- TlMn3O6 [Cm]: r²SCAN+U largest atomic moment 3.36 μB, magnetisation 0.00 T, lead of parallel spins over the best other order -7 meV per magnetic atom
- Y3FeO6 [Amm2], double counting: following, kelvin: 600: PBEsol+DMFT at 600 K magnetic ions' share of the states at the poorer edge of the gap by DMFT, taken as 0 if there is no gap or a wide band sets it 43 %
- Cr3Ti3O8 [R-3m], double counting: fixed, kelvin: 600: PBEsol+DMFT at 600 K with a fixed double counting, paramagnetic paramagnet's gap by DMFT 0.0 eV, paramagnet's largest lasting local moment along one axis by DMFT 4.1 μB, largest instantaneous local moment along one axis by DMFT 4.15 μB
- Os$_{3}$Ir$_{2}$Cu [P$\bar{6}$m2]: r²SCAN volume 13.8 Å³/atom
- AgMnF3 [Cmcm], gap: HSE06, wavelength: 589, thickness: 500: r²SCAN+U with independent particles and HSE06's gap, at 589 nm refractive index at 589 nm, if that lies below the direct gap 1.69, birefringence at 589 nm, if that lies below the direct gap 0.042
- MnV$_{5}$O$_{6}$ [C2/m]: r²SCAN+U density 5.51 g/cm³, energy above competing phases 29 meV/atom
- Na$_{2}$Ba(O$_{2}$)$_{2}$ [I$\bar{4}$2d]: r²SCAN formation energy -1.49 eV/atom
- YbNiSb$_{2}$ [P4/nmm]: PBE volume 22.5 Å³/atom
- AlVO$_{4}$ (aluminium vanadate) [I$\bar{4}$]: r²SCAN formation energy -2.82 eV/atom
- VOF2 [Cc]: PBEsol width of the frontier d band 5.12 eV, strongest hopping in the frontier d bands 0.556 eV, dimensions in which the strong hoppings join the ions 3, spread of the frontier d orbitals' levels 3.03 eV
- ZrTa2B6 [P63/mmc], compare: mixture: PBE volume in PBE 9.52 Å³ per atom, formation energy in PBE -0.785 eV per atom
- Y3AlC3 [Pmma]: r²SCAN+D3 volume 17.7 Å³/atom